formula; symmetry; system; method; result
rhombohedral SrNi2Cu; R-3m; -; r2SCAN; "saturation magnetic polarisation Js 0.046 T; degree of spin polarisation at the Fermi energy -37 %"
hexagonal Ba3Te2O9; P63/mmc; -; r²SCAN with spin–orbit coupling; "valence-band spin splitting 0.00 meV; coefficient α of the SOC-induced valence-band spin splitting 0.00 eV Å; conduction-band spin splitting 0.00 meV; k-linear conduction-band spin-splitting coefficient 0.00 eV Å"
monoclinic Y6P2Te3Se; C2/m; -; r²SCAN+rVV10; "EF-referenced center of mass of the occupied Te 5p partial DOS -4.09 eV; number of electrons in occupied 4p states per Se atom 4.6; EF-referenced center of mass of the occupied Se 4p partial DOS -5.16 eV"
BaTi2O5; C2; -; r2SCAN; "elastic constant C11 252 GPa; elastic constant C12 98.4 GPa; elastic constant C13 94.2 GPa; elastic constant C22 229 GPa; elastic constant C23 98.6 GPa; elastic constant C33 154 GPa"
tetragonal Ba3LaAg4; P4/mmm; -; r2SCAN; formation enthalpy -0.23 eV atom⁻¹
tetragonal Ba7Sb3O2; I4/mmm; -; r²SCAN+rVV10; "bare Drude plasma energy 1.84 eV; minimum unscreened ħω_p over polarizations 1.26 eV; ħω of the lowest plasmon 1.03 eV; transparency bandwidth above the plasmon resonance 0.00 eV; solar absorptivity of the opaque material 71 %; visible transmittance T_vis at a film thickness of 10 nm 53 %"
Na3Pt10Si5; R32; -; r2SCAN; "average Bader volume of Na 9.2 Å³; average Bader volume of Pt 22.9 Å³; average Bader volume of Si 9.6 Å³"
trigonal BaPdAsO6; P312; -; r2SCAN; "size of the As NMR quadrupolar coupling CQ 12.6 MHz; highest nuclear quadrupole resonance frequency of arsenic 6.28 MHz; O-site Vzz -9.85 ×10²¹ V/m²; ηQ(O) 0.95; size of the O NMR quadrupolar coupling CQ 6.10 MHz; highest nuclear quadrupole resonance frequency of oxygen 1.63 MHz"
Ta2MnRh; P4/mmm; -; r2SCAN; "saturation magnetic polarisation Js 0.48 T; degree of spin polarisation at the Fermi energy 43 %"
rhombohedral PbSnTe2; R-3m; 119Sn Mössbauer spectrum; r²SCAN+rVV10; "isomer shift (IS) at the Sn site relative to CaSnO3 or SnO2 3.58 mm/s; nuclear quadrupole splitting of Sn -0.03 mm/s; Sn-site Vzz 0.34 ×10²¹ V/m²; ηQ(Sn) 0.00"
monoclinic Pb3(PO4)2; C2/c; -; r²SCAN+rVV10; "average Bader volume of Pb 20.2 Å³; average Bader volume of P 2.8 Å³; average Bader volume of O 14.0 Å³"
SrNpO3; Imma; -; r²SCAN shifted to the HSE06 gap; "na(589 nm) 2.02; refractive index nb at 589 nm 2.01; real part of the refractive index for E ∥ c at 589 nm 2.05"
antiperovskite La3InO; Pm-3m; -; r²SCAN+rVV10; "elastic constant C11 133 GPa; elastic constant C12 42.5 GPa; elastic constant C44 39.1 GPa"
CaMgSn2Se4; P2/m; -; HSE06; theoretical Eg 0.79 eV
HfZr2S6; C2/m; -; r²SCAN+rVV10; "theoretical rate of change of the minimum vertical gap with the natural logarithm of volume 3.65 eV; K 29.3 GPa"
Sc2NiSn6; Cmmm; -; r2SCAN; N(EF) including spin-orbit coupling 0.32 per eV per atom